First-principles data

At the r2SCAN shifted to the HSE06 gap + SOC level, YBi₂ScO₆ (space group R3) shows a RI at 589 nm (polarization ⊥ c) of 2.39 and a RI at 589 nm (along c) of 2.33.